Calculated properties

Compound & Symmetry & System & Method & Remark & Result \\
\hline
LaCu2P2 & I4/mmm & (101) surface, 11.0 Å film & DFT-PBEsol & - & γ$_{surf}$ 1.15 J m⁻² \\
Al3 Ga1 Ge2 La2 Pd2 & C2 & - & DFT-PBEsol & doubtful: it relaxed to a cell whose proportions differ from the given one's by over 8% & formation energy from the elements -0.75 eV per atom \\
Nb2 Se8 Ta1 W1 & Pmm2 & neutral O interstitial defect, supercell size: 24 atoms & r2SCAN+rVV10 & doubtful: the cells may differ in a second way, such as a distortion that only some of them made, so their differences needn't come from the stated change & N(E) within ~0.4 eV of E$_F$ 0.394 states/eV per atom \\
C1 Sc5 & R$\bar{3}$m & - & DFT-PBEsol & - & C33 122.0 GPa; C44 19.29 GPa; Poisson's ratio (Voigt–Reuss–Hill average) 0.291; isotropic aggregate V$_P$ 5.856 km/s; transverse sound velocity v$_t$ of the polycrystalline aggregate 3.179 km/s; θ$_D$^el 384.8 K \\
Ag4 Al1 La5 & P4/mmm & - & PET-OMat-S (machine-learned potential) & - & formation energy from the elements -0.29 eV per atom \\
(010)-oriented Ag1 Nb1 Rb2 S4 surface & Fddd & film thickness 16.9 Å & PET-MAD-S 1.6 (machine-learned potential) & - & γ$_{surf}$ 0.26 J m⁻² \\
As8 Ga3 In5 & P3m1 & neutral As vacancy (next to 4 In), 32-atom host supercell, chemical potentials taken from the elemental phases & r2SCAN+rVV10 & doubtful: it includes the strain energy of another functional's geometry & formation enthalpy 2.58 eV \\
Te6 V1 Zr2 & C2/m & - & rVV10 & - & N(E) within ~0.4 eV of E$_F$ 0.559 states/eV per atom; spin polarisation near the Fermi level 50.91 %; largest atomic spin magnetic moment 1.641 μB \\
Ga1 In3 O8 Sr2 & R$\bar{3}$m & - & r2SCAN+D3(BJ)-ATM & - & maximum zone-centre vibrational frequency of the computational cell 626.5 1/cm; enthalpy of mixing ΔH$_{mix}$ from the Fd$\bar{3}$m end members SrIn$_2$O$_4$ and SrGa$_2$O$_4$ 6.740 meV/atom \\
(110)-oriented Fe1 Ir1 Rh1 Sc1 surface & F$\bar{4}$3m & film thickness 6.5 Å & DFT-r2SCAN & - & γ$_{surf}$ 1.88 J m⁻² \\
C2 Cu1 N3 & Cmcm & Sn atom occupying a Cu lattice site, site fraction 1/6 & r2SCAN+D3(BJ) & doubtful & net spin magnetization integrated over the cell 0.125 μB; largest atomic spin magnetic moment 0.018 μB \\
Pd2AuSn4 & C2/m & (110) surface, 3.7 Å film & SG4 & - & N(E) within ~0.2 eV of E$_F$ 0.650 states/eV per atom \\
Co2 Pt1 & Pnma & neutral Co vacancy (site 2 of 2), supercell size: 24 atoms & DFT-PBEsol & - & N(E) within ~0.4 eV of E$_F$ 1.152 states/eV per atom; spin polarisation near the Fermi level -53.68 %; net spin magnetization integrated over the cell 29.79 μB; largest atomic spin magnetic moment 1.885 μB \\
MnCo2Sn & Fm-3m & Ni substituting for Co, 1 in 16 & DFT-r2SCAN & - & N(E) within ~0.4 eV of E$_F$ 0.466 states/eV per atom; net spin magnetization integrated over the cell 41.93 μB; largest atomic spin magnetic moment 3.510 μB \\
(010)-oriented Cd2 Se1 Te2 Zn1 surface & Cm & film thickness 4.4 Å & DFT-r2SCAN & - & conduction band minimum below the vacuum level 3.27 eV \\
Cd1 Mg1 O4 Zn2 & I$\bar{4}$ & N atom occupying an O lattice site, site fraction 1/16 & DFT-HSE06 & - & ΔE$_{sub}$ 5.12 eV \\
(010)-oriented fergusonite TbTaO₄ surface & - & 5.5 Å thick & DFT-PBEsol & - & ionization potential 5.42 eV \\
Ru1 Zn3 & I4/mmm & - & HSE12s & - & N(E) within ~0.4 eV of E$_F$ 0.339 states/eV per atom \\
(110)-oriented Bi1 Ga1 Sr1 surface & Pnma & film thickness 8.4 Å & PBEsol+D3(BJ) & - & WF 3.44 eV \\
Au1 N2 Si1 Ti4 & P$\bar{6}$m2 & neutral Au self-interstitial, 32-atom host supercell, chemical potentials taken from the elemental phases & DFT-r2SCAN & - & formation enthalpy 1.82 eV \\
C1 Ge1 Mn3 & R$\bar{3}$m & Al atom occupying a Ge lattice site, site fraction 1/7 & DFT-r2SCAN & - & unit-cell edge length a 5.692 Å; cell length c 6.961 Å; avg. dopant–NN distance (12 neighbors) 2.804 Å; lattice volume change on a per-atom basis -1.005 % \\
Ca1 Co2 N1 Si2 & I4/mmm & O atom occupying a N lattice site, site fraction 1/5 & DFT-r2SCAN & - & unit-cell edge length a 3.728 Å; cell length c 11.70 Å; avg. dopant–NN distance (2 neighbors) 1.758 Å; lattice volume change on a per-atom basis 0.343 % \\
(010)-oriented As1 Ca1 Zn1 surface & C2/m & film thickness 8.4 Å & DFT-HSE06 & - & ionization potential 3.48 eV \\
Hf2ZrN & Pnna & neutral Zr interstitial, 32-atom cell & DFT-PBEsol & - & N(E) within ~0.4 eV of E$_F$ 0.640 states/eV per atom \\
Ga1 Mg2 & R32 & neutral Mg vacancy (next to 6 Ga and 6 Mg), 24-site supercell, μ_Ga at the Ga-rich limit & DFT-HSE06 & doubtful: it includes the strain energy of another functional's geometry & formation enthalpy 0.29 eV \\
(010)-oriented Ca1 F6 Mn1 surface & C2/m & film thickness 11.4 Å & r2SCAN+rVV10 & - & total magnetic moment per atom 0.38 μB per atom \\
Ca1 Cu1 Sc1 Se3 & P2$_1$/m & - & HISS & - & computed minimum vertical band gap 1.676 eV; hole effective mass (harmonic mean over directions) 0.582 m0 \\
Cd3 Hg2 S4 Se2 Zn1 & P1 & - & PET-OMat-S (machine-learned potential) & - & transverse sound velocity v$_t$ of the polycrystalline aggregate 1.775 km/s; θ$_D$^el 199.1 K \\
(110)-oriented Co1 Fe3 Ni1 surface & P4mm & film thickness 3.5 Å & HISS & - & computed VBM–CBM gap 0.00 eV \\
Pb2As3O6Br & P21/m & Te substituting for Br, 1 in 4 & DFT-PBEsol & - & net spin magnetization integrated over the cell 1 μB; largest atomic spin magnetic moment 0.499 μB \\
Cu1 Gd3 S7 Sn1 & P6$_3$ & neutral Gd vacancy, supercell size: 24 atoms & DFT-PBEsol & doubtful & net spin magnetization integrated over the cell 34.39 μB; largest atomic spin magnetic moment 6.923 μB \\
B4 Co5 La2 & Fmmm & - & r2SCAN+rVV10 & - & N(E) within ~0.4 eV of E$_F$ 0.427 states/eV per atom \\